{"compound": "Pd2ScTe3", "space_group": "P-3m1", "method": "r2SCAN meta-GGA", "energy of formation [eV per atom]": -0.6}
{"compound": "Sn2GePb", "space_group": "I-42d", "method": "BEEF-vdW", "energy of formation [eV per atom]": 0.1}